crystal, space group, system, method, mean distance to the nearest neighbour [Å], distance between the film's outermost nuclei [Å], shortest distance between two atoms [Å]
GeO6SrTe(11-20) surface, "P312, no. 149", 7.6 Å film, HSE06 hybrid DFT, 1.899, 7.193, 1.680